Computed values

Within GGA-PBEsol, the band of the twist of NH2 bonded to Hf and Si (mixed with the wag of NH2 bonded to Hf and Si; the lower in wavenumber of 2 such; one mode per cell) at the reacting site after the step N-H* + HfCl4 → N-HfCl3* + HCl on α-cristobalite SiO2(101) with 4.9 NH2 per nm² (1.6 nm² cell) (remark: not checked against measurements; one of several forms of this termination; the product may have lower forms; rough, from few k-points) is found to have a sum of the two in-plane components of the infrared intensity per cell of 81 km/mol. Within r²SCAN+rVV10, bare m-HfO<sub>2</sub>(-111) with adsorbed CF (undissociated, 0.76 molecules/nm²) (remark: at best metastable, as a reacted form is lower in r2SCAN+rVV10; a bond of the surface opens) is found to have a sum of the net atomic Bader charges over the adsorbate of -0.01 e, a VL shift upon adsorption of 0.33 eV and an absolute Hirshfeld spin moment of the adsorbate of 0.64 μB.